[HSE06] diamond cubic Si in No. 227, Pt substitutional (PtSi), charge +1, spin 1/2, about C3v symmetry, nucleus: Si with 3 Si at 2.35 to 2.36 Å and 1 Pt at 2.37 Å, with the most spin (remark: the isotropic part lacks core polarization): ²⁹Si HFC Axx (principal value of smallest magnitude) = -52.2 MHz, ²⁹Si principal hyperfine coupling constant (intermediate in magnitude) = -52.2 MHz, largest-magnitude principal value of the ²⁹Si hyperfine tensor = -139 MHz